DFT results

[HSE06 on r2SCAN+rVV10 geometries] Ca-doped m-ZrO₂ (P21/c), 3.12 cat% Ca, with 1.56% compensating O vacancies, in-plane lattice fixed to the polar phase's (001) plane at +2% biaxial strain, most stable orientation of this phase, one Zr₃₁CaO₆₃ special quasirandom structure (remark: not checked against measurements): calculated bandgap (counting any defect levels) = 5.21 eV
[PBEsol ΔSCF on r2SCAN+rVV10 geometries] clean NiAl(110), surface Al atom (bonded to 6 Ni and 3 Al, and to N of the adsorbate; 0.1 Å above the adsorbate-free surface's top heavy atom) beside intact adsorbed benzotriazole, coverage 1.08 × 10¹⁴ cm⁻² (remark: its lab check passed, but had no case like this; its calibration, in a metal, may not carry over): EB(Al 2p3/2) (EF = 0, calibrated to one experimental line) = 72.84 eV
[HSE06 on r2SCAN+rVV10 geometries] Si_Al at the 180° (101̄0) domain wall in wurtzite AlN, IDB*-type zigzag wall, -2% biaxial c-plane strain, defect charge +1, wall area per defect 92 Å², migration under a flat-wall constraint (remark: not checked against measurements; uncorrected for its images' field, which can attract the wall): activation energy of the single wall step that crosses the defect, taken in the easier direction = 4.246 eV, activation energy for the domain wall to step through the defect (harder direction) = 4.370 eV, largest overall uphill energy for the domain wall to get past the defect, easier of the two directions = 4.258 eV, maximum cumulative energy rise as the domain wall passes the defect, harder direction = 4.370 eV
[ωB97M(2)//PBE0-D3(BJ)] gas-phase reaction GeH3(NHtBu) → GeH3 + NHtBu (remark: not checked against measurements): reaction enthalpy for bond cleavage at 298 K = 330.9 kJ mol⁻¹
[HSE06 on r2SCAN+rVV10 geometries] polar o-phase (Pca21) HfO₂ containing uncompensated O vacancies at a site concentration of 3.12%, homogeneous switching, Pca2_1 → Pbcm → Pca2_1 with O crossing the cation planes, stress-free Hf₃₂O₆₂ cell (remark: not checked against measurements): polarization reversal barrier = 181.4 meV per formula unit
[LAK on r2SCAN geometries] amorphous In₂O₃, O atom (neighbours In at 2.03 Å (which has 5 O), In at 2.19 Å (6 O), In at 2.21 Å (6 O), In at 2.22 Å (5 O); 2.58 Å from the defect) at an O vacancy (charge +2; the missing O was bonded to 4 In; nearest metals In at 1.9 Å, In at 2.3 Å, In at 2.6 Å, In at 2.8 Å and In at 3.0 Å) (remark: such values missed their lab check; a learned potential made the glass): oxygen-17 quadrupolar coupling C_Q = 1.99 MHz, quadrupolar asymmetry parameter ηQ = 0.44
[optB88-vdW//rev-vdW-DF2] CH₃I on Si-terminated Mo₃Si(110) (remark: the same calculation in rev-vdW-DF2 missed its lab check on binding energies): harmonic Gibbs free energy of adsorption at 10 Pa and 200 °C = 0.35 eV, harmonic Gibbs free energy of adsorption at 10 Pa and 300 °C = 0.58 eV, harmonic Gibbs free energy of adsorption at 10 Pa and 400 °C = 0.80 eV
[transition-state theory on PBE0-D3(BJ)] the gas-phase reaction SiMe3(NiPr2) → SiHMe3 + iPrN=CMe2 (remark: not checked against measurements): log10(k∞/s⁻¹) at 200 °C = -22.2, log10(k∞/s⁻¹) at 300 °C = -16.1, log10(k∞/s⁻¹) at 400 °C = -11.7
[scalar-relativistic r2SCAN] an isolated pair of neutral K and In atoms, lowest electronic state found, spin-unrestricted: ⟨S²⟩(R = 0.25 Å) = 0.00, ⟨S²⟩(R = 0.3 Å) = 0.00, ⟨S²⟩(R = 0.35 Å) = 0.00, ⟨S²⟩(R = 0.4 Å) = 0.00, ⟨S²⟩(R = 0.45 Å) = 2.01, ⟨S²⟩(R = 0.5 Å) = 6.01
[rev-vdW-DF2] reaction Ru(C2H5)Cp(CO)2* → Ru(C2H5)(CO)2* + (Cp)* on Ru(0001) precovered with 7.5 NH per nm², slab cell with a surface area of 1.59 nm² (remark: this method missed its lab check on clean surfaces' barriers; the clean surface's value is doubtful; it binds differently on the clean surface): change in transition-state energy from the clean surface, with both energies relative to the gas = 2.18 eV
[r2SCAN+rVV10] H₂O on hydroxyl-covered α-Al₂O₃ (11̄02) with μ1-OH and bridging OH densities of 4.1 and 4.1 nm⁻², respectively, molecular adsorbate, areal density 0.82 nm⁻²: shortest adsorbate–surface O–Al distance = 1.88 Å, shortest H-bond donated by the adsorbate (O–H···O, H···acceptor distance) = 1.66 Å, largest Δr(O–H) upon adsorption = 0.039 Å
[B3LYP-D4/C-PCM] third transition state in the aqueous cleavage of the Si-Si bond of Si(SiH3)2(OH)-SiH3 (a cluster model of silicon) by F⁻, 2 further explicit waters, etchant at 1 mol/L, associative path; at this point: H transfer: Si–Si distance to the leaving group = 4.068 Å, imaginary frequency magnitude = 700 1/cm
[r2SCAN + defect scattering theory] TiSi₂ (Fddd), chlorine incorporated on the silicon sublattice (Cl_Si), a < b < c (remark: not checked against measurements): average residual resistivity per at.% over crystal directions, dilute limit = 10.2 μΩ cm per at.%, Δρ0,a/c in the dilute limit = 8.75 μΩ cm per at.%, specific residual resistivity along the b axis (dilute limit) = 10.3 μΩ cm per at.%, dilute-limit defect resistivity per at.% for current along c = 11.5 μΩ cm per at.%
[r2SCAN meta-GGA] Σ3 (111)[11̄0] symmetric tilt CSL boundary in CsCl-type IrAl with Ir substituted by Mn, on the Ir site under the strongest compression, 1 solute/0.62 nm² (remark: not checked against measurements): ΔE_seg from a substitutional site in bulk IrAl (negative = attractive) = 0.05 eV
[HSE06+rVV10 on r2SCAN+rVV10 geometries] one Ga atom on defect-free freestanding single-layer 1H-MoSe₂ (remark: not checked against measurements): penetration barrier through the sheet from the landing site = 2.93 eV
[r2SCAN on HSE06 geometries] 4H-SiC, fluorine incorporated on the carbon sublattice (F_C), 4H polytype, charge +2, spin 1/2, on the quasi-cubic site of C, about Cs symmetry, nucleus: Si with 4 C at 1.88 to 1.92 Å, 2.9 Å from the atom with the most spin, mean of 2 alike (remark: this charge is never the stable one; the isotropic part lacks core polarization): isotropic HFCC of ²⁹Si = -17.5 MHz, anisotropic part b of the silicon-29 hyperfine interaction (where A∥ = a + 2b) = -0.80 MHz
[PBE0-D3(BJ)] gas-phase reaction GeEt4 → GeEt3 + Et: R(Ge-C_LG) in the reactant, LG = leaving group = 1.963 Å, total Mayer-Wiberg bond order to the leaving ligand = 0.89, inverse compliance constant of the breaking bond = 245 N/m, sum of Bader atomic charges over the leaving ligand in the reactant = -0.39 e, electronic dissociation energy to frozen fragments = 357 kJ mol⁻¹
[r2SCAN+rVV10//rev-vdW-DF2] the reaction Al(N(CH3)2)(Me-amd)* → Al(Me-amd)* + N(CH3)2* on Al-terminated θ-CuAl2(001), Me-amd: N,N'-dimethylacetamidinate (remark: the same calculation in rev-vdW-DF2 missed its lab check): activation energy from the adsorbed reactant = 0.92 eV
[LDA on r2SCAN+rVV10 geometries] (0001)-oriented wurtzite Al₀.₆₇Sc₀.₃₃N between shorted (111)-oriented platinum electrodes, 8 cation planes thick, ordered alloy with zigzag chains of the rarer cation, fcc Pt strained to fit the film, abrupt single-domain model, with 1/3 N added for each outermost cation at its top interface, polarized toward the top interface (remark: not checked against measurements): change in electron barrier height at the top interface relative to the stoichiometric interface = -0.03 eV
[ωB97M(2)//PBE0-D3(BJ)] gas-phase reaction GaF(OH)2 → GaF(OH) + OH (remark: not checked against measurements): reaction enthalpy for bond cleavage at 298 K = 423.2 kJ mol⁻¹
[r2SCAN+rVV10] Si₀.₅Ge₀.₅(100) 2×1 with a single Cl bonded to each dimer atom, etch step (*Si)SiCl3 + HCl(g) → *SiH + SiCl4(g) (HCl breaking the last Si-Si back bond; once the site has reacted with 2 Cl2), 1.22 nm² slab cell (remark: not checked against measurements; includes the strain of a crowded layer; one random arrangement of the alloy; other bonds change too): ΔE_rxn (separated reactants → separated products) = -2.80 eV, ΔE from separated reactants to adsorbed products, prior to desorption = -3.10 eV, desorption energy of the gaseous reaction product = 0.30 eV
[transition-state theory on RPBE//r2SCAN+rVV10] GaAs(110) with adsorbed OH (one per top Ga) and H (one per top As), reaction O-H* + MoO2Cl2 → O-MoO2Cl* + HCl (first ligand exchange), in-plane supercell area 1.35 nm² (remark: r2SCAN+rVV10 missed its lab check on barriers; the products lie above the transition state): log10 of the reaction rate per free site in s⁻¹ from the gas at 1 Torr and 300 °C = -5.9, log10 of the reaction rate per free site in s⁻¹ from the gas at 1 Torr and 400 °C = -5.1
[LDA on r2SCAN+rVV10 geometries] a free-standing (-111) film of 6 cation layers cut from monoclinic (P21/c) HfO2, bare, doped with 1 Be for Hf and 1 O vacancy per 44 Å² cell, dopants in the outermost cation layer (remark: the same calculation in r2SCAN+rVV10 missed its lab check): segregation energy from the film's middle (negative if favorable) = -2.131 eV per Be
[PBE0-D3(BJ)//ωB97X-D3(BJ)] gas-phase DEA channel ZnCl₂(AsH₃) + e⁻ → ZnCl₂⁻ + AsH₃ (remark: not checked against measurements): thermodynamic threshold (T = 0 K) = -0.79 eV
[a collision-limit estimate on ωB97M(2)//PBE0-D3(BJ)] gas-phase reaction Ga(nacnac)3 → Ga(nacnac)2 + nacnac, nacnac: N,N'-dimethyl-2,4-pentanediiminato (remark: not checked against measurements; the program warned about an electronic state): common logarithm of an upper bound on the high-pressure-limit rate constant in s⁻¹ at 200 °C = -13.3, common logarithm of an upper bound on the high-pressure-limit rate constant in s⁻¹ at 300 °C = -6.9, common logarithm of an upper bound on the high-pressure-limit rate constant in s⁻¹ at 400 °C = -2.5
[r2SCAN meta-GGA] In-substituted wurtzite AlN (8.33% cation-site substitution), (0001) film, 0% epitaxial strain, one Al₄₄In₄N₄₈ SQS supercell (remark: not checked against measurements): cell length a = 3.142 Å, lattice parameter c = 5.043 Å
[optB88-vdW//rev-vdW-DF2] N(CH₃)₃ on Al-terminated RuAl(100) (remark: the same calculation in rev-vdW-DF2 missed its lab check): E_ads (negative if bound) = -1.05 eV, E_form (ref. CH₄(g), NH₃(g), H₂(g)) = 1.56 eV
[HSE06 band edges on the r2SCAN+rVV10 line-up] (001)-oriented ferroelectric PbTiO₃ film (P4mm) sandwiched between short-circuited iridium-terminated IrAl(001) electrodes, PbO-terminated film of 17 cation planes, IrAl electrodes (CsCl structure) coherently strained to the film, sharp interfaces, monodomain (remark: this method missed its lab check; the electrode is strained by up to 8.3%; sensitive to the k-mesh): electron Schottky barrier height with polarization pointing away from the interface = 1.28 eV, n-type SBH (polarization into the interface) = 1.28 eV, hole Schottky barrier height with polarization pointing away from the interface = 1.65 eV, hole injection barrier at the electrode to which the polarization points = 1.65 eV
[r2SCAN+rVV10] ferroelectric o-phase (Pca21) ZrO₂ (001) layer between two grounded Cu (111) contacts, 8 cation planes thick, fcc Cu strained to fit the film, abrupt single-domain model, polarization counted from cubic fluorite, at the interface that the polarization points toward (remark: not checked against measurements; the film reconstructed here): areal density of O(film)–Cu(electrode) contacts = 5.0 per nm², min. contact length (film O to electrode Cu) = 2.13 Å, mean separation of film O and electrode Cu atoms in contact across the interface = 2.20 Å, areal density of Zr(film)–Cu(electrode) contacts = 32.5 per nm², min. contact length (film Zr to electrode Cu) = 2.73 Å, mean separation of film Zr and electrode Cu atoms in contact across the interface = 3.17 Å
[r2SCAN+rVV10] Lu-substituted wurtzite Ga₀.₇₅Sc₀.₂₅N (4.17% cation-site substitution), cell and ions relaxed to zero stress, one Ga₃₄Sc₁₂Lu₂N₄₈ SQS cell, single ferroelectric domain (remark: this method missed its lab check): d33 = 10.9 pm/V, d31 = -4.3 pm/V, d15 = -3.5 pm/V, effective d33,f of a film clamped by its substrate, along c = 6.68 pm/V
[ωB97M-V//ωB97X-D3(BJ)] the gas-phase dissociation AlOI → AlO + I (remark: not checked against measurements): bond dissociation energy at 0 K = 2.87 eV
[optB88-vdW//rev-vdW-DF2] the reaction CH3CC* → CH2CC* + H* on Al/Sc-terminated Al3Sc(111) (remark: not checked against measurements): reaction energy for separately adsorbed reactants and products = 0.33 eV